Bi₅AsSb₂Se₄Te₈ [Pm] by MACE-MPA-0 (machine-learned potential) (remark: doubtful: it includes the strain energy of another functional's geometry) → energy of mixing ΔE_mix (reference states: Bi₃SbSe₂Te₄ and As₃SbSe₂Te₄, both in space group R3m) 7.458 meV atom⁻¹